DFT results

RPBE//rev-vdW-DF2 predicts that AlF* → Al* + F* on Al-terminated Al$_{3}$Ta(110) has a forward activation barrier from the adsorbed reactant of 0.20 eV and an apparent activation barrier, referenced to the gas-phase reactant of -0.97 eV.

RPBE ΔSCF on r²SCAN+rVV10 geometries gives a surface C atom (bonded to 5 Ti; level with the surface's top heavy atom; one of 13 alike) of clean (100) surface of TiC (remark: its lab check passed, but had no case like this) a C 1s binding energy (referenced to the Fermi level, calibrated to one measured line) of 281.60 eV and a ΔE$_{B}$(C 1s) relative to the substrate line of -0.22 eV.

ωB97M-V//ωB97X-D3(BJ) gives the gas-phase dissociation Mo(EtCp)H2⁺ (rearranged) → Mo(EtCp)H + H⁺ (remark: not checked against measurements; a ground state's spin is unsure) a ΔE of dissociation at 0 K of 9.92 eV.

HSE06 on r²SCAN+rVV10 geometries predicts that antipolar o-ZrO$_{2}$ (Pbca) with 3.12% Mg cation substitution compensated by 1.56% vacancies on the O sublattice (in-plane lattice fixed to the polar phase's (001) plane at +3% biaxial strain, most stable orientation of this phase, one Zr$_{31}$MgO$_{63}$ special quasirandom structure) (remark: not checked against measurements) has a HOMO energy relative to the polar Pca2_1 film, anion-aligned of -0.05 eV and a CBM relative to the polar Pca21 film's CBM, anion-aligned of 0.04 eV.